DFT results

r2SCAN meta-GGA predicts that a Ga atom (bonded to 4 O; 3.01 Å from the defect) at interstitial H (charge -1; as H on metal; nearest metals Ga at 1.6 Å, Ga at 2.1 Å, Ga at 2.5 Å, Ga at 3.0 Å and Ga at 3.7 Å) in amorphous gallium-zinc oxide (5:1 Ga:Zn) (remark: such values missed their lab check; a learned potential made the glass; usually not the lowest form at this charge; includes a lasting rearrangement of the glass) has a quadrupole coupling C_Q of ⁷¹Ga of 9.5 MHz and a field-gradient asymmetry η of 0.84. r2SCAN meta-GGA gives a Ga atom (bonded to 4 O at 1.80 to 1.91 Å) in amorphous gallium-zinc oxide (2:1 Ga:Zn) (quenched structure 4, no defects) (remark: such values missed their lab check; a learned potential made the glass) a quadrupole coupling C_Q of ⁷¹Ga of 17.2 MHz and a field-gradient asymmetry η of 0.65.